According to r2SCAN, vanadium on the Ge site in chalcopyrite magnesium germanium arsenide (sublattice concentration 1/8) has a calculated largest spacing between adjacent energy levels near the Fermi level of 0.350 eV and a calculated energy gap between occupied and unoccupied states of 0.350 eV.
At the WC level, Zn on the Al site in Al2CS (#115) (sublattice concentration 1/16) (remark: doubtful: it includes the strain energy of another functional's geometry) shows a substitution energy of 2.4 eV.
At the HSE06 level, P substituting for N (site 1 of 2) in IrN2 (P21/c) (1 in 32) (remark: doubtful: it includes the strain energy of another functional's geometry) shows a substitution energy of -0.5 eV.
According to LDA+U, half-Heusler HoAuPb has a magnetic moment of 1.3 μB/atom.
According to r2SCAN, niobium sesquioxide (#148) (remark: doubtful: the gap is so narrow that the bands may be inverted) has an electron effective mass of 3.76 mₑ.
At the r2SCAN level, Ag on the Mg site in zincblende magnesium selenide (sublattice concentration 1/27) shows a calculated largest spacing between adjacent energy levels near the Fermi level of 2.767 eV and a calculated energy gap between occupied and unoccupied states of 0.000 eV. In the lab, undoped MgSe (zinc blende, F-43m) shows a band gap of 4.05 eV (300 K).
At the r2SCAN level, neutral Y on the Ir site in intermetallic Y4RuIr2 (#166) (28-atom supercell, referenced to the pure elements) shows an E_f of 4.2 eV.
According to WC, HgZn2SSe2 (Cm) has a mh* (harmonic average over directions) of 0.161 mₑ.
At the SevenNet-0 (machine-learned potential) level, InSO3H (#2) shows a formation enthalpy of -0.9 eV per atom.
According to sX-LDA, a (10-10) film of Rb2NaRhBr6 (about 13 Å thick (on the ordered crystal's own axes), with Tl for the outermost Rb) has an EA of 4.3 eV.
According to r2SCAN, neutral interstitial Pt in silver platinum fluoride (Ag3PtF7) (#8) (33-atom supercell, referenced to the pure elements) (remark: doubtful: it includes the strain energy of another functional's geometry) has an E_f of 1.6 eV.
At the HSE06 level, an intermetallic MgAuCu2(100) slab (#139) (5.8 Å thin film) (remark: doubtful: it includes the strain energy of another functional's geometry) shows a surface energy γ of 1.2 J m⁻².
At the BEEF-vdW level, the (100) surface plane of lanthanum nickel germanide (La3Ni2Ge2) (#71) (10.6 Å thin film) (remark: doubtful: it includes the strain energy of another functional's geometry) shows a surface energy γ of 1.1 J m⁻².
At the vdW-DF3-opt2 level, F on the N site in copper(I) tetracyanoborate (#215) (sublattice concentration 1/16) (remark: doubtful: it includes the strain energy of another functional's geometry) shows a substitution energy of 1.2 eV.
According to HSE06+D3, HfSn2S2Se4 (#12) has a calculated minimum direct band gap of 1.480 eV.
According to r2SCAN, Ba4Cu4Co2O4Se3S (Amm2) (remark: doubtful: the cells may be in different spin or electronic states, so their differences needn't come from the stated change) has a density of electronic states g(E) within roughly 0.4 eV on either side of the Fermi level of 0.172 states/eV per atom, a spin polarization near the Fermi level of -60.82 % and an alloy formation enthalpy from the I4/mmm parent compounds Ba2Cu2CoO2S2 and Ba2Cu2CoO2Se2 of -7.418 meV/atom.
At the PBEsol level, intermetallic Sr2Ni2Pd4Sn (#5) shows a calculated band gap Eg of 0.0 eV.
At the rev-vdW-DF2 level, a neutral S vacancy (site 4 of 4) in TaMo2SnS8 (P-6m2) (36-atom cell, from the pure elements) shows an E_f of 3.1 eV.
At the r2SCAN level, HfPt3Se6Te2 (#156) shows a density of electronic states g(E) within roughly 0.4 eV on either side of the Fermi level of 0.252 states/eV per atom.
At the r2SCAN level, Pb on the Ag site (site 3 of 4) in intermetallic Au5Ag4In6 (#8) (sublattice concentration 1/12) shows a density of electronic states g(E) within roughly 0.4 eV on either side of the Fermi level of 0.342 states/eV per atom.
At the r²SCAN+D4 level, a Hg3STe2(100) slab (#44) (11.2 Å thin film) shows an EA of 4.5 eV.
According to r²SCAN+D3(BJ), Nb9TeSe5 (Fmm2) has an average distance from Se to its 5 nearest neighbors of 2.699 Å.
At the HSE06+D3(BJ) level, an ultrathin sheet of Sb6Se4Te5 (#12) (1 monolayer) shows an ionisation energy of 5.2 eV.
At the r²SCAN+SOC level, Pd on the Rh site (next to 4 Mg and 4 Y) in intermetallic MgY2Rh3 (#164) (sublattice concentration 1/18) (remark: doubtful: it includes the strain energy of another functional's geometry) shows a substitution energy of -0.2 eV.
According to HSE06, intermetallic HfFe5 (#216) has a density of electronic states g(E) within roughly 0.4 eV on either side of the Fermi level of 0.231 states/eV per atom, a spin polarization near the Fermi level of 24.50 % and a maximum site-projected spin moment of 3.146 μB.
At the PET-OMAD-S (machine-learned potential) level, the (100) surface of BaAu3Ge (I4mm) (7.1 Å film) shows a surface energy γ of 0.7 J m⁻².
According to PBEsol, Fe on the Pt site (site 3 of 5) in intermetallic Rh3Pt12Cu (#123) (8.33% Fe-doped) has a cell parameter a of 3.861 Å, a length of lattice vector c of 15.41 Å, an average distance from the dopant site to its 12 nearest neighbors of 2.696 Å and a change in cell volume per atom of -1.188 %.
According to r²SCAN+SOC, intermetallic SrMgAuAg (#160) has a density of electronic states g(E) within roughly 0.2 eV on either side of the Fermi level of 0.437 states/eV per atom and a mean Fermi velocity ⟨vF⟩ of 7.363 10⁵ m/s.
At the r2SCAN level, Zr on the Nb site in intermetallic NbIr2Rh (#123) (sublattice concentration 1/8) shows a density of electronic states g(E) within roughly 0.4 eV on either side of the Fermi level of 0.444 states/eV per atom.
At the PBEsol+SOC level, Au substituting for Al in gamma′-Ni3Al (Pm-3m) (1 in 8) shows a density of electronic states g(E) within roughly 0.4 eV on either side of the Fermi level of 1.095 states/eV per atom, a maximum site-projected spin moment of 0.265 μB and a magnitude of the largest atomic orbital magnetic moment of 0.033 μB.
According to rev-vdW-DF2, an ultrathin sheet of Mo2SeS3 (#6) (layer count 3) has a calculated minimum direct band gap of 1.074 eV.
At the HSE06 level, Sb substituting for Ge (site 2 of 5) in Ge5Si2C9 (P1) (1 in 15) (remark: doubtful: it includes the strain energy of another functional's geometry) shows a substitution energy of 1.6 eV.